DFT results

1. In3Ga2AlSb6 (C222, orthorhombic): PBE+D3 (remark: doubtful: it includes the strain energy of another functional's geometry) formation energy from the elements -0.1 eV atom⁻¹
2. Pt2Si (P-62m, hexagonal), biaxially strained by +2.4% in the (0001) plane: MACE-MPA-0 (machine-learned potential) energy difference ΔE with respect to the unstrained lattice 12.13 meV atom⁻¹, average in-plane stress (tensile positive) 5.178 GPa
3. MgZnHf2O6 (R3, rhombohedral): SevenNet-0 (machine-learned potential) (remark: without LO-TO splitting) highest Γ-point phonon frequency 634 cm⁻¹
4. In3GaAlP5 (Imm2, orthorhombic): DFT (PBEsol) electron effective mass m* 0.10 m0